[GFN1-xTB (tight binding)] NbIr8 [I4/mmm]: lowest zone-center optical phonon frequency (negative if imaginary) = 50.30 1/cm
[r²SCAN-L] ScZr2Au3Al3 [Amm2]: average DOS within approximately ±0.2 eV of the Fermi level = 0.417 states/eV per atom